Crystal	Symmetry	System	Functional	Remark	Ordinary weak-field Hall coefficient at 295 K (negative if electron-like) [×10⁻¹⁰ m³/C]
cubic Laves phase Al<sub>2</sub>La	Fd-3m	r2SCAN-relaxed structure	r2SCAN + Boltzmann transport with a constant relaxation time	this method missed its lab check on Hall coefficients for a constant mean free path	3.35